DFT results

Ti5Pd3 (space group P4/mmm, tetragonal), (110) face, 6.1 Å thick
functional: PBEsol
near-Fermi-level density of states (DOS, window half-width ≈ 0.2 eV): 1.432 states/eV per atom